First-principles data

a-In–Ga–Zn–O with cation ratio In:Ga:Zn = 2:3:1, O atom (bonded to 2 Ga and 1 Zn at 1.83 to 2.00 Å), defect-free, melt-quenched sample 1; LAK on r2SCAN geometries (remark: such values missed their lab check; a learned potential made the glass); quadrupole coupling C_Q of ¹⁷O: 4.03 MHz
indium gallium oxide (amorphous, 2 In per 1 Ga), O atom (bonded to 3 In at 2.05 to 2.12 Å), defect-free, melt-quenched sample 2; LAK on r2SCAN geometries (remark: such values missed their lab check; a learned potential made the glass); quadrupole coupling C_Q of ¹⁷O: 4.74 MHz
a-In–Ga–Zn–O with cation ratio In:Ga:Zn = 1:3:6, O atom (bonded to 2 In, 1 Ga and 1 Zn at 1.87 to 2.27 Å), defect-free, melt-quenched sample 1; HSE06 on r2SCAN geometries (remark: such values missed their lab check; a learned potential made the glass); quadrupole coupling C_Q of ¹⁷O: 5.68 MHz
a-In–Ga–Zn–O with cation ratio In:Ga:Zn = 10:1:1, O atom (of a hydroxyl; neighbours In at 2.08 Å (which has 5 O), In at 2.20 Å (6 O), In at 2.58 Å (7 O); H at 0.990 Å; 0.99 Å from the defect) at interstitial H (charge -1; as a hydroxyl; nearest metals In at 2.6 Å, In at 2.7 Å, In at 2.7 Å, In at 2.8 Å and In at 2.9 Å); HSE06 on r2SCAN geometries (remark: such values missed their lab check; a learned potential made the glass; it may ionize in a larger cell; metals trap two of the electrons, and in HSE06 such forms are almost never as stable as charge +1); quadrupole coupling C_Q of ¹⁷O: -4.97 MHz; field-gradient asymmetry η: 0.72
a-In–Ga–Zn–O with cation ratio In:Ga:Zn = 2:1:1, O atom (bonded to 2 In, 1 Ga and 1 Zn; 3.95 Å from the defect) at an O vacancy holding two H (charge 0; as two H on metals; the missing O was bonded to 4 In; nearest metals In at 1.9 Å, In at 2.4 Å, In at 2.6 Å, In at 3.5 Å and In at 3.6 Å); r2SCAN (remark: such values missed their lab check; a learned potential made the glass; includes a lasting rearrangement of the glass); quadrupole coupling C_Q of ¹⁷O: 1.15 MHz; field-gradient asymmetry η: 0.49
a-In–Ga–Zn–O with cation ratio In:Ga:Zn = 4:2:3, O atom (bonded to 1 In and 2 Ga; 3.79 Å from the defect) at an O vacancy holding one H (charge -1; as H on metal; the missing O was bonded to 2 In and 1 Zn; nearest metals In at 1.7 Å, In at 2.1 Å, Zn at 2.1 Å, In at 3.4 Å and In at 3.5 Å); LAK on r2SCAN geometries (remark: such values missed their lab check; a learned potential made the glass; metals trap two of the electrons, and in HSE06 such forms are almost never as stable as charge +1); quadrupole coupling C_Q of ¹⁷O: 3.61 MHz
a-In–Ga–Zn–O with cation ratio In:Ga:Zn = 3:1:1, O atom (bonded to 3 In and 1 Ga; to 2 In and 2 Zn without the defect; 3.56 Å from the defect) at interstitial H (charge -1; as a hydroxyl; nearest metals In at 2.5 Å, In at 2.6 Å, In at 2.7 Å, Zn at 2.8 Å and In at 2.8 Å); HSE06 on r2SCAN geometries (remark: such values missed their lab check; a learned potential made the glass; metals trap two of the electrons, and in HSE06 such forms are almost never as stable as charge +1; includes a lasting rearrangement of the glass); quadrupole coupling C_Q of ¹⁷O: -2.13 MHz
amorphous-phase InGaZnO4, O atom (bonded to 1 In, 1 Ga and 1 Zn; 2.80 Å from the defect) at an O vacancy holding one H (charge -1; as H on metal; the missing O was bonded to 1 In, 1 Ga and 1 Zn; nearest metals Ga at 1.4 Å, In at 1.7 Å, Zn at 2.2 Å, Zn at 3.3 Å and In at 3.5 Å); HSE06 on r2SCAN geometries (remark: such values missed their lab check; a learned potential made the glass; metals trap two of the electrons, and in HSE06 such forms are almost never as stable as charge +1); quadrupole coupling C_Q of ¹⁷O: 5.09 MHz
gallium zinc oxide (amorphous, 1 Ga per 1 Zn), O atom (bonded to 4 Zn; 3.03 Å from the defect) at interstitial H (charge -1; as H on metal; nearest metals Zn at 1.6 Å, Zn at 1.9 Å, Ga at 2.2 Å, Ga at 3.0 Å and Ga at 3.1 Å); HSE06 on r2SCAN geometries (remark: such values missed their lab check; a learned potential made the glass; usually not the lowest form at this charge); quadrupole coupling C_Q of ¹⁷O: 2.27 MHz
indium gallium oxide (amorphous, 3 In per 1 Ga), O atom (bonded to 1 In and 2 Ga; 2.74 Å from the defect) at an O vacancy holding one H (charge -1; as H on metal; the missing O was bonded to 1 In and 2 Ga; nearest metals Ga at 1.8 Å, In at 2.0 Å, Ga at 2.7 Å, Ga at 3.0 Å and Ga at 3.5 Å); r2SCAN (remark: such values missed their lab check; a learned potential made the glass; it may ionize in a larger cell; metals trap two of the electrons, and in HSE06 such forms are almost never as stable as charge +1); quadrupole coupling C_Q of ¹⁷O: 5.89 MHz; field-gradient asymmetry η: 0.47
amorphous In-Zn oxide (In:Zn = 1:3), O atom (of a hydroxyl; neighbours Zn at 1.99 Å (which has 4 O), Zn at 2.01 Å (4 O), Zn at 2.02 Å (4 O); H at 0.995 Å; 1.0 Å from the defect) at interstitial H (charge +1; as a hydroxyl; nearest metals Zn at 2.5 Å, Zn at 2.5 Å, Zn at 2.5 Å, Zn at 2.6 Å and Zn at 2.7 Å); r2SCAN (remark: such values missed their lab check; a learned potential made the glass); quadrupole coupling C_Q of ¹⁷O: -4.24 MHz; field-gradient asymmetry η: 0.62
indium zinc oxide (amorphous, 1 In per 1 Zn), O atom (bonded to 1 In and 2 Zn; to 3 In and 1 Zn without the defect; 1.49 Å from the defect) at interstitial H (charge -1; as a hydroxyl; nearest metals Zn at 2.5 Å, Zn at 2.6 Å, Zn at 2.7 Å, In at 2.8 Å and Zn at 3.0 Å); r2SCAN (remark: such values missed their lab check; a learned potential made the glass; it may ionize in a larger cell; metals trap two of the electrons, and in HSE06 such forms are almost never as stable as charge +1; includes a lasting rearrangement of the glass); quadrupole coupling C_Q of ¹⁷O: -2.54 MHz; field-gradient asymmetry η: 0.09
indium zinc oxide (amorphous, 1 In per 2 Zn), O atom (bonded to 4 Zn; 3.83 Å from the defect) at interstitial H (charge -1; as a hydroxyl; nearest metals Zn at 2.4 Å, In at 2.4 Å, In at 2.8 Å, Zn at 3.0 Å and In at 3.0 Å); LAK on r2SCAN geometries (remark: such values missed their lab check; a learned potential made the glass; it may ionize in a larger cell; metals trap two of the electrons, and in HSE06 such forms are almost never as stable as charge +1); quadrupole coupling C_Q of ¹⁷O: 3.51 MHz
gallium zinc oxide (amorphous, 1 Ga per 5 Zn), O atom (bonded to 1 Ga and 2 Zn; 3.45 Å from the defect) at an O vacancy holding one H (charge +1; as H on metal; the missing O was bonded to 4 Zn; nearest metals Zn at 1.7 Å, Zn at 2.1 Å, Zn at 2.7 Å, Zn at 2.7 Å and Ga at 3.2 Å); HSE06 on r2SCAN geometries (remark: such values missed their lab check; a learned potential made the glass); quadrupole coupling C_Q of ¹⁷O: 4.97 MHz
a-In–Ga–Zn–O with cation ratio In:Ga:Zn = 5:1:6, O atom (bonded to 1 In and 3 Zn at 1.98 to 2.21 Å), defect-free, melt-quenched sample 1; LAK on r2SCAN geometries (remark: such values missed their lab check; a learned potential made the glass); quadrupole coupling C_Q of ¹⁷O: 3.18 MHz
a-In–Ga–Zn–O with cation ratio In:Ga:Zn = 1:2:1, O atom (bonded to 2 Ga and 1 Zn at 1.81 to 2.02 Å), defect-free, melt-quenched sample 4; LAK on r2SCAN geometries (remark: such values missed their lab check; a learned potential made the glass); quadrupole coupling C_Q of ¹⁷O: 5.24 MHz
a-In–Ga–Zn–O with cation ratio In:Ga:Zn = 1:1:2, O atom (bonded to 1 In and 3 Zn at 2.00 to 2.08 Å), defect-free, melt-quenched sample 4; LAK on r2SCAN geometries (remark: such values missed their lab check; a learned potential made the glass); quadrupole coupling C_Q of ¹⁷O: -0.95 MHz
a-In–Ga–Zn–O with cation ratio In:Ga:Zn = 2:2:1, O atom (bonded to 3 In and 1 Zn; 3.86 Å from the defect) at interstitial H (charge +1; as a hydroxyl; nearest metals Ga at 2.5 Å, Zn at 2.6 Å, In at 2.8 Å, In at 2.8 Å and In at 3.0 Å); r2SCAN (remark: such values missed their lab check; a learned potential made the glass); quadrupole coupling C_Q of ¹⁷O: -2.56 MHz; field-gradient asymmetry η: 0.74
a-In–Ga–Zn–O with cation ratio In:Ga:Zn = 1:1:4, O atom (bonded to 1 In, 2 Ga and 1 Zn; to 1 In, 1 Ga and 1 Zn without the defect; 3.21 Å from the defect) at an O vacancy holding one H (charge -1; as H on metal; the missing O was bonded to 1 In and 3 Zn; nearest metals Ga at 1.5 Å, In at 1.8 Å, Zn at 2.5 Å, Zn at 2.6 Å and Zn at 3.3 Å); r2SCAN (remark: such values missed their lab check; a learned potential made the glass; metals trap two of the electrons, and in HSE06 such forms are almost never as stable as charge +1); quadrupole coupling C_Q of ¹⁷O: 3.17 MHz; field-gradient asymmetry η: 0.46
a-In–Ga–Zn–O with cation ratio In:Ga:Zn = 5:1:3, O atom (bonded to 4 In; 3.46 Å from the defect) at interstitial H (charge +1; as a hydroxyl; nearest metals Zn at 2.4 Å, In at 2.6 Å, Ga at 2.6 Å, In at 2.8 Å and In at 3.1 Å); r2SCAN (remark: such values missed their lab check; a learned potential made the glass); quadrupole coupling C_Q of ¹⁷O: 2.50 MHz; field-gradient asymmetry η: 0.62
indium gallium oxide (amorphous, 1 In per 1 Ga), O atom (bonded to 2 In and 2 Ga; 3.77 Å from the defect) at interstitial H (charge +1; as a hydroxyl; nearest metals Ga at 2.4 Å, In at 2.7 Å, Ga at 2.8 Å, In at 2.9 Å and In at 3.1 Å); LAK on r2SCAN geometries (remark: such values missed their lab check; a learned potential made the glass; includes a lasting rearrangement of the glass); quadrupole coupling C_Q of ¹⁷O: 2.78 MHz
a-In–Ga–Zn–O with cation ratio In:Ga:Zn = 2:1:2, O atom (bonded to 2 In and 2 Zn at 2.01 to 2.23 Å), defect-free, melt-quenched sample 2; LAK on r2SCAN geometries (remark: such values missed their lab check; a learned potential made the glass); quadrupole coupling C_Q of ¹⁷O: -2.80 MHz
a-In–Ga–Zn–O with cation ratio In:Ga:Zn = 1:4:1, O atom (bonded to 2 Ga and 1 Zn; 3.31 Å from the defect) at an O vacancy holding two H (charge +2; as one H on metal and a hydroxyl; the missing O was bonded to 3 Ga; nearest metals Ga at 1.8 Å, Ga at 2.4 Å, Ga at 2.8 Å, Ga at 2.9 Å and Ga at 3.1 Å); r2SCAN (remark: such values missed their lab check; a learned potential made the glass); quadrupole coupling C_Q of ¹⁷O: 4.65 MHz; field-gradient asymmetry η: 0.81
amorphous In-Ga oxide (In:Ga = 1:2), O atom (bonded to 3 Ga; 3.00 Å from the defect) at an O vacancy holding two H (charge +2; as one H on metal and a hydroxyl; the missing O was bonded to 1 In and 2 Ga; nearest metals Ga at 1.8 Å, In at 2.1 Å, Ga at 2.2 Å, In at 3.3 Å and Ga at 3.6 Å); r2SCAN (remark: such values missed their lab check; a learned potential made the glass; the structure isn't a minimum in HSE06); quadrupole coupling C_Q of ¹⁷O: 6.68 MHz; field-gradient asymmetry η: 0.29